DFT results

With r2SCAN, we obtain for Mg incorporated on the Li sublattice (MgLi) in Cs2LiPO4 in Cmc21 (1-in-4 replacement) an energy of substitution of 1.80 eV.
With HSE06, we obtain for a neutral O monovacancy (VO) (site 2 of 3) in BaO6Br2 in C2/c (supercell of 36 atoms) a mean radial displacement of the defect's first coordination shell (positive outward) of 0.065 angstrom and a maximum host-atom displacement Δr_max of 0.279 angstrom.